| Formula | Symmetry | System | Theory | ¹⁷O isotropic hyperfine coupling constant [MHz] | ¹⁷O anisotropic HFCC A_aniso (A∥ = A_iso + 2A_aniso) [MHz] | Oxygen-17 quadrupole coupling constant (QCC) [MHz] | Integrated spin magnetization in the atom's Voronoi volume [electrons] |
|---|---|---|---|---|---|---|---|
| monoclinic HfO2 | P21/c | Sn on Hf's site next to Sn on Hf's site, charge +1, spin 1/2, about C1 symmetry, nucleus: O with 3 Hf at 2.04 to 2.19 Å, 2.65 Å from the atom with the most spin | PBEsol on HSE06 geometries | -8.20 | -15.7 | -1.67 | 0.102 |